amorphous Si3N4 with 4.3 NH2 and 4.3 NH per nm², O atom (in a molecule with no bond to the surface; bonded to H and C; donating an H bond to N) of intact adsorbed iPrOH, coverage 0.86 per nm² by r²SCAN ΔSCF on r²SCAN+rVV10 geometries (remark: its lab check passed, but had no case like this; one small patch, and a learned potential made the glass; the surface is metastable, as it has a lower form) → O 1s binding energy (referenced to the vacuum level of the adsorbate-free surface, calibrated to one measured line) 536.20 eV
hydroxylated wurtzite ZnO(0001), with 5.6 bridging OH per nm², surface O atom (bonded to H and Zn, and to Sn of the adsorbate; donating an H bond to O; 0.6 Å above the adsorbate-free surface's top heavy atom) beside the adsorbed product of the step O-H* + SnBr4 → O-SnBr3* + HBr, coverage 0.92 per nm² by HSE06 ΔSCF on r²SCAN+rVV10 geometries (remark: its lab check passed, but had no case like this; the slab has an unscreened polarization field; the slab's own field lowers the top's lines by roughly 0.2 eV against the substrate's; the product may have lower forms) → O 1s binding energy (referenced to the vacuum level of the adsorbate-free surface, calibrated to one measured line) 534.56 eV, binding energy offset of the oxygen 1s photoemission peak from the substrate's own peak 1.45 eV
clean m-HfO2(-111), O atom (bonded to H and O; donating an H bond to O) of intact adsorbed H2O2, coverage 0.76 per nm² by PBEsol ΔSCF on r²SCAN+rVV10 geometries (remark: its lab check passed, but had no case like this; at best metastable, as a reacted form is lower; less sure, as electrons probably drifted into a level that the hole pulls down) → O 1s binding energy (referenced to the vacuum level of the adsorbate-free surface, calibrated to one measured line) 538.11 eV, binding energy offset of the oxygen 1s photoemission peak from the substrate's own peak 2.46 eV
TiSi2(001) (Strukturbericht C54, clean surface), O atom (in C3CoO3; bonded to C, and to Ti of the surface; O-C 1.23 Å, O-surface Ti 2.11 Å) of reacted Co(CO)3(NO) (split into C3CoO3 (on Si and Ti), N (on Si and Ti) and O (on Si and Ti)), coverage 0.64 per nm² by r²SCAN ΔSCF on r²SCAN+rVV10 geometries (remark: its lab check passed, but had no case like this; the thin slab distorts; the surface is metastable, as it has a lower form; other products may be lower) → O 1s binding energy (referenced to the Fermi level, calibrated to one measured line) 531.94 eV
pristine Rh(111), O atom (bonded to Mo) of intact adsorbed MoOCl4, coverage 1.01 per nm² by PBEsol ΔSCF on r²SCAN+rVV10 geometries (remark: its lab check passed, but had no case like this; at best metastable, as a reacted form is lower; a charge-transfer final state, so the main line may lie higher) → O 1s binding energy (referenced to the Fermi level, calibrated to one measured line) 530.21 eV
dimerized Ge(100) (2×1) fully covered by OH/H pairs, one per dimer, with the OH groups in line along one side of the row, surface O atom (bonded to C of the adsorbate; accepting an H bond from O; 0.6 Å above the adsorbate-free surface's top heavy atom) beside reacted CO (turned into CHO2 (with OH from the slab, on Ge)), coverage 0.78 per nm² by HSE06 ΔSCF on r²SCAN+rVV10 geometries (remark: other products may be lower; less sure, as electrons probably drifted into a level that the hole pulls down) → O 1s binding energy (referenced to the vacuum level of the adsorbate-free surface, calibrated to one measured line) 536.62 eV
amorphous SiO2 with 4.1 OH per nm², O atom (in a molecule with no bond to the surface; bonded to H and C; accepting 2 H bonds from O, donating an H bond to O) of intact adsorbed tBuOH, coverage 0.69 per nm² by r²SCAN ΔSCF on r²SCAN+rVV10 geometries (remark: its lab check passed, but had no case like this; one small patch, and a learned potential made the glass; the surface is metastable, as it has a lower form) → O 1s binding energy (referenced to the vacuum level of the adsorbate-free surface, calibrated to one measured line) 538.72 eV, binding energy offset of the oxygen 1s photoemission peak from the substrate's own peak 0.51 eV, initial-state O 1s chemical shift referenced to the substrate signal 0.51 eV, O 1s final-state shift vs. the substrate line 0.00 eV
bare InP(110), O atom (in OH; bonded to H, and to In of the surface) of the adsorbed product of the step H2O → OH* + H* (H2O dissociates at a bond to H), coverage 0.68 per nm² by PBEsol ΔSCF on r²SCAN+rVV10 geometries (remark: its lab check passed, but had no case like this; the product may have lower forms) → O 1s binding energy (referenced to the vacuum level of the adsorbate-free surface, calibrated to one measured line) 534.68 eV
bare anatase TiO2(101), surface O atom (bonded to 2 Ti, and to Si of the adsorbate; 0.1 Å above the adsorbate-free surface's top heavy atom) beside reacted SiF4 (split into F3Si (on O and Ti) and F (on Ti)), coverage 0.86 per nm² by r²SCAN ΔSCF on r²SCAN+rVV10 geometries (remark: its lab check passed, but had no case like this; other products may be lower) → O 1s binding energy (referenced to the vacuum level of the adsorbate-free surface, calibrated to one measured line) 537.08 eV, binding energy offset of the oxygen 1s photoemission peak from the substrate's own peak 1.50 eV, initial-state O 1s chemical shift referenced to the substrate signal 0.22 eV, O 1s final-state shift vs. the substrate line 1.28 eV
pristine Ir(111), O atom (in C4H10AlO; bonded to C and Al, and to Ir of the surface) of the adsorbed product of the step AlMe2(OiPr) → AlMe(OiPr)* + Me*, coverage 0.98 per nm² by RPBE ΔSCF on r²SCAN+rVV10 geometries (remark: its lab check passed, but had no case like this; the product may have lower forms) → O 1s binding energy (referenced to the Fermi level, calibrated to one measured line) 530.97 eV
a-Ta2O5 (4.7 OH/nm²), O atom (in C7H12HfNO; bonded to H and Hf, and to Ta of the surface) of the adsorbed product of the step O-Hf(C5H5)(NMe2)2* + H2O → O-Hf(C5H5)(NMe2)(OH)* + HNMe2 (earlier: HfCp(NMe2)3 binds at O-H and loses NMe2 as HNMe2), coverage 0.79 per nm² by r²SCAN ΔSCF on r²SCAN+rVV10 geometries (remark: its lab check passed, but had no case like this; one small patch, and a learned potential made the glass; the surface is metastable, as it has a lower form; the product may have lower forms) → O 1s binding energy (referenced to the vacuum level of the adsorbate-free surface, calibrated to one measured line) 536.76 eV, binding energy offset of the oxygen 1s photoemission peak from the substrate's own peak 1.53 eV, initial-state O 1s chemical shift referenced to the substrate signal 0.65 eV, O 1s final-state shift vs. the substrate line 0.88 eV
surface-hydroxylated (0001) α-Al2O3 (areal density of bridging OH = 15.3 nm⁻²), surface O atom (bonded to H and 2 Al, and to In of the adsorbate; 0.1 Å above the adsorbate-free surface's top heavy atom) beside the adsorbed product of the step O-H* + O-InMe2* → (O)2InMe* + CH4 (earlier: InMe3 binds at O-H and loses Me as CH4), coverage 0.73 per nm² by HSE06 ΔSCF on r²SCAN+rVV10 geometries (remark: its lab check passed, but had no case like this; the product may have lower forms) → O 1s binding energy (referenced to the vacuum level of the adsorbate-free surface, calibrated to one measured line) 536.40 eV, binding energy offset of the oxygen 1s photoemission peak from the substrate's own peak 2.25 eV
bare monoclinic ZrO2(001), O atom (in C5H7O2; bonded to C, and to 2 Zr of the surface) of reacted acetylacetone (enol) (split into C5H7O2 (on Zr) and H (on O)), coverage 0.93 per nm² by PBEsol ΔSCF on r²SCAN+rVV10 geometries (remark: its lab check passed, but had no case like this; the surface is metastable, as it has a lower form; other products may be lower) → O 1s binding energy (referenced to the vacuum level of the adsorbate-free surface, calibrated to one measured line) 538.01 eV, binding energy offset of the oxygen 1s photoemission peak from the substrate's own peak 2.19 eV
hydroxylated hexagonal La2O3(0001) surface at a coverage of 10.0 OH nm⁻², surface O atom (bonded to 5 La; 3.3 Å below the adsorbate-free surface's top heavy atom) beside reacted HCOOH (split into CHO2 (on La) and H (on O)), coverage 0.83 per nm² by HSE06 ΔSCF on r²SCAN+rVV10 geometries (remark: its lab check passed, but had no case like this; one of several forms of this termination; the surface is metastable, as it has a lower form; other products may be lower; a little less sure, as it converged slowly) → O 1s binding energy (referenced to the vacuum level of the adsorbate-free surface, calibrated to one measured line) 531.71 eV
pristine β-Ga2O3(010), surface O atom (bonded to H and 2 Ga; level with the adsorbate-free surface's top heavy atom) beside the adsorbed product of the step NH3 → NH2* + H* (NH3 dissociates at a bond to H), coverage 0.73 per nm² by PBEsol ΔSCF on r²SCAN+rVV10 geometries (remark: its lab check passed, but had no case like this; the surface is metastable, as it has a lower form; the product may have lower forms) → O 1s binding energy (referenced to the vacuum level of the adsorbate-free surface, calibrated to one measured line) 538.54 eV, binding energy offset of the oxygen 1s photoemission peak from the substrate's own peak 2.11 eV
hydroxylated (111)-oriented slab of bixbyite In2O3 with 3.4 bridged OH groups per nm², surface O atom (bonded to In, and to Ta of the adsorbate; 0.3 Å above the adsorbate-free surface's top heavy atom) beside the adsorbed product of the step O-H* + Ta(NMe2)5 → O-Ta(NMe2)4* + HNMe2, coverage 0.56 per nm² by PBEsol ΔSCF on r²SCAN+rVV10 geometries (remark: its lab check passed, but had no case like this; the product may have lower forms) → O 1s binding energy (referenced to the vacuum level of the adsorbate-free surface, calibrated to one measured line) 534.56 eV, binding energy offset of the oxygen 1s photoemission peak from the substrate's own peak 0.50 eV
pristine Mo(110), O atom (bonded to C, and to Mo of the surface; one of 2 alike) of intact adsorbed dicobalt hexacarbonyl tert-butylacetylene, coverage 0.65 per nm² by PBEsol ΔSCF on r²SCAN+rVV10 geometries (remark: its lab check passed, but had no case like this; partly dissociated, with a bond stretched by over 18%) → O 1s binding energy (referenced to the Fermi level, calibrated to one measured line) 530.88 eV
a-InGaZnO4 (6.9 OH/nm²), surface O atom (bonded to Ga and Zn, and to Sn of the adsorbate; 0.7 Å below the adsorbate-free surface's top heavy atom) beside the adsorbed product of the step O-Sn(NMe2)3* + H2O → O-Sn(NMe2)2(OH)* + HNMe2 (earlier: Sn(NMe2)4 binds at O-H and loses NMe2 as HNMe2), coverage 0.86 per nm² by PBEsol ΔSCF on r²SCAN+rVV10 geometries (remark: its lab check passed, but had no case like this; one small patch, and a learned potential made the glass; the surface is metastable, as it has a lower form; the product may have lower forms) → O 1s binding energy (referenced to the vacuum level of the adsorbate-free surface, calibrated to one measured line) 535.10 eV, binding energy offset of the oxygen 1s photoemission peak from the substrate's own peak 0.46 eV
TaN(100) (cubic, clean, distorted), O atom (bonded to C and Si, and to Ta of the surface) of intact adsorbed SiMe3(OMe), coverage 0.65 per nm² by RPBE ΔSCF on r²SCAN+rVV10 geometries (remark: its lab check passed, but had no case like this; the thin slab distorts; the surface is metastable, as it has a lower form; the slab is probably too thin, so it may be 0.4 eV off; at best metastable, as a reacted form is lower; the hole is probably overscreened in this small cell) → O 1s binding energy (referenced to the Fermi level, calibrated to one measured line) 534.02 eV
clean MgO(100) surface, surface O atom (bonded to 5 Mg, and to Si of the adsorbate; 0.1 Å above the adsorbate-free surface's top heavy atom) beside intact adsorbed SiH2(NEt2)2, coverage 0.57 per nm² by HSE06 ΔSCF on r²SCAN+rVV10 geometries (remark: its lab check passed, but had no case like this) → O 1s binding energy (referenced to the vacuum level of the adsorbate-free surface, calibrated to one measured line) 535.02 eV, binding energy offset of the oxygen 1s photoemission peak from the substrate's own peak 1.33 eV
bare GaAs(110), O atom (bonded to O, and to As of the surface) of intact adsorbed O2, coverage 0.74 per nm² by r²SCAN ΔSCF on r²SCAN+rVV10 geometries (remark: its lab check passed, but had no case like this; a bond of the surface opens; less sure, as electrons probably drifted into a level that the hole pulls down) → O 1s binding energy (referenced to the vacuum level of the adsorbate-free surface, calibrated to one measured line) 536.68 eV
dimerized Si(100) (2×1) fully covered by OH/H pairs, one per dimer, with the OH groups in line along one side of the row, O atom (in CH2O; bonded to C, and to Si of the surface) of reacted HCHO (inserted into a surface Si-Si bond), coverage 0.85 per nm² by PBEsol ΔSCF on r²SCAN+rVV10 geometries (remark: the surface is metastable, as it has a lower form; other products may be lower) → O 1s binding energy (referenced to the vacuum level of the adsorbate-free surface, calibrated to one measured line) 536.33 eV
Ru(0001), with a quarter layer of O in hcp hollows (2×2), surface O atom (bonded to 2 Ru, and to Si of the adsorbate; 0.6 Å above the adsorbate-free surface's top heavy atom) beside reacted SiMeCl3 (split into CH3ClSi (on O and Ru) and 2 × Cl (on Ru)), coverage 0.99 per nm² by PBEsol ΔSCF on r²SCAN+rVV10 geometries (remark: its lab check passed, but had no case like this; other products may be lower) → O 1s binding energy (referenced to the Fermi level, calibrated to one measured line) 530.15 eV
bare Cu(111), O atom (in C4CoO4; bonded to C; O-C 1.16 Å; one of 6 alike) of reacted Co2(CO)8 (split into 2 × C4CoO4 (on Cu)), coverage 1.14 per nm² by RPBE ΔSCF on r²SCAN+rVV10 geometries (remark: its lab check passed, but had no case like this; other products may be lower) → O 1s binding energy (referenced to the Fermi level, calibrated to one measured line) 531.80 eV
unterminated 4H-SiC(11-20) surface, O atom (bonded to C, and to Si of the surface) of intact adsorbed acetic acid, coverage 0.93 per nm² by PBEsol ΔSCF on r²SCAN+rVV10 geometries (remark: at best metastable, as a reacted form is lower) → O 1s binding energy (referenced to the vacuum level of the adsorbate-free surface, calibrated to one measured line) 536.91 eV
metal-insulator-metal stack of monoclinic (010) HfO2 with (001) TiN electrodes and an additional oxygen dose of 7.5 × 10¹⁴ atoms/cm², O atom (bonded to 3 Hf at 2.06 to 2.17 Å; 2.7 Å from the defect's centre; 4.7 Å into the monoclinic HfO2(010) from the electrode's outer plane) at Ti on Hf's site (2.9 Å into the monoclinic HfO2(010) from the electrode's outer plane) in a stack by r²SCAN ΔSCF (remark: atoms' shifts narrowly missed their lab check; one small model of the interface; the oxide's binding energies are probably too high) → O 1s BE (vs. E_F, calibrated to one measured line) 530.26 eV
AlN(0001) with OH (θ = 3/4) and H2O (θ = 1/4) coadsorbed on separate top-layer Al atoms, surface O atom (bonded to Al, and to Si of the adsorbate; level with the adsorbate-free surface's top heavy atom) beside intact adsorbed SiH2Cl2, coverage 1.00 per nm² by PBEsol ΔSCF on r²SCAN+rVV10 geometries (remark: its lab check passed, but had no case like this; the slab has an unscreened polarization field; the surface is metastable, as it has a lower form; the slab's own field lowers the top's lines by roughly 0.55 eV against the substrate's; at best metastable, as a reacted form is lower; a bond of the surface opens) → O 1s binding energy (referenced to the vacuum level of the adsorbate-free surface, calibrated to one measured line) 535.53 eV
pristine Co(0001), O atom (in CO; bonded to C) of reacted COS (split into CO (on Co) and S (on Co)), coverage 1.19 per nm² by PBEsol ΔSCF on r²SCAN+rVV10 geometries (remark: its lab check passed, but had no case like this; other products may be lower) → O 1s binding energy (referenced to the Fermi level, calibrated to one measured line) 530.78 eV
0.25 ML O(fcc)/Pt(111)-(2×2), O atom (in OH; bonded to H, and to Pt of the surface) of reacted acetic acid (split into C2H3O (on O and Pt) and OH (on Pt)), coverage 0.94 per nm² by PBEsol ΔSCF on r²SCAN+rVV10 geometries (remark: other products may be lower) → O 1s binding energy (referenced to the Fermi level, calibrated to one measured line) 529.50 eV